Q: What does DFT (r2SCAN) give for Na4SeO5 in I4?
A: The calculated smallest direct gap is 2.32 eV.

Task: estimate the r²SCAN+rVV10 result for La8P3Se4F in R-3m.
Answer: bare conduction-electron plasma energy E_p 2.84 eV, smallest principal Drude plasma energy ħω_p 2.76 eV, position of the lowest plasmon resonance 1.85 eV, transparency window width above the plasmon energy 0.00 eV, α_s (opaque sample) 53 % and daylight transmission at 10 nm thickness 79 %

Q: What does r²SCAN with spin–orbit coupling give for Cs2CaH4 in I4/mmm?
A: The valence-band spin-splitting energy is 0.00 meV, the spin-splitting coefficient α_VB is 0.00 eV Å, the energy separation of the spin-split conduction bands is 0.00 meV and the spin-splitting strength α in the conduction band is 0.00 eV Å.

Q: What does DFT (r2SCAN) give for Nb5Cu4Si4 in I4/m?
A: The heat of formation is -0.54 eV atom⁻¹.

Task: estimate the DFT (r2SCAN) result for Ti4PN2S in P-6m2.
Answer: highest nuclear quadrupole resonance frequency of sulfur 2.52 MHz

Q: What does DFT (r2SCAN) give for sillenite-type Bi12GaO20?
A: The modulus of rigidity (G) is 28.7 GPa, the Young's modulus (Y) is 74.3 GPa, the Poisson's ratio ν is 0.29, the density ρ is 9.27 g cm⁻³, the bulk modulus B is 59.9 GPa and the A_U is 0.89.

Q: What does DFT (r2SCAN) give for HfMnB4 in P6/mmm?
A: The real relative permittivity (n² − k²) at 633 nm is 4.5 and the dielectric loss factor ε″ at 633 nm wavelength is 22.

Q: What does DFT (r2SCAN) give for CaZr2IrO8 in Cmmm?
A: The magnitude of C_Q(Zr) is 26.4 MHz and the highest nuclear quadrupole resonance frequency of zirconium is 7.62 MHz.

Q: What does DFT (r2SCAN) give for calcium hexafluoroarsenate in I-42d?
A: The volume is 15.8 Å^3/atom.

Task: estimate the DFT (r2SCAN) result for La2Al3Ge in Pmm2.
Answer: real relative permittivity (n² − k²) at 633 nm -0.95 and dielectric loss factor ε″ at 633 nm wavelength 17

Task: estimate the DFT (r2SCAN) result for Li3DyP2 in P-3m1.
Answer: electron density-of-states effective mass 0.91 mₑ, effective density of states in the conduction band at 300 K 2.2e+19 cm^-3, splitting between the lowest and second-lowest conduction bands 2.37 eV, m_h* 0.38 mₑ, density of states effective mass of holes 0.60 mₑ and effective density of states in the valence band at 300 K 1.2e+19 cm^-3

Q: What does r²SCAN+U give for HgNiOsO6 in P312?
A: The average spin moment m_s per Ni site including the moments it induces is 2 Bohr magnetons.

Task: estimate the DFT (r2SCAN) result for Cu3Au3Ga2 in R32.
Answer: bare conduction-electron plasma energy E_p 6.17 eV, position of the lowest plasmon resonance 12.96 eV, plasmonic figure of merit −ε′/ε″ at 633 nm 0.58, α_s (opaque sample) 31 %, daylight transmission at 10 nm thickness 18 % and hyperbolic window width 0.00 eV

Task: estimate the DFT (r2SCAN) result for Co2ZnGa in I4/mmm.
Answer: modulus of rigidity (G) 87.0 GPa, Young's modulus (Y) 217 GPa, Poisson's ratio ν 0.25, density ρ 8.94 g cm⁻³, bulk modulus B 142 GPa and A_U 1.4

Q: What does r²SCAN+U+rVV10 give for CsNiSbCl6 in P312?
A: The Ni spin moment magnitude (with SOC) is 1.69 Bohr magnetons and the total spin magnetic moment with spin-orbit coupling is 2.00 μB per formula unit.

Q: What does DFT (r2SCAN) give for Sc4Ru3Pt in R-3m?
A: The Fermi-level DOS including spin-orbit effects is 0.47 per eV per atom and the cohesive energy per atom with spin-orbit coupling (SOC) is 5.76 eV atom⁻¹.